Calculated properties

crystal, symmetry, case, theory, volume [A^3/atom]
B20 CoSi, P213, -3% biaxial strain in the (110) plane, MACE-MPA-0 (machine-learned potential), 10.4